Calculated properties

C [Fd-3m], Be_C center, charge 0, spin 1, about Cs symmetry, nucleus: C with 3 C at 1.49 to 1.52 Å and 1 Be at 1.64 Å, 2.74 Å from the atom with the most spin by DFT-HSE06 → A(¹³C) principal value (smallest in magnitude) 8.38 MHz, middle principal component of the carbon-13 HFC tensor (ordered by magnitude) 9.23 MHz, principal ¹³C hyperfine coupling constant of largest magnitude 38.1 MHz, core spin-polarisation contribution to the ¹³C Fermi contact term -11.0 MHz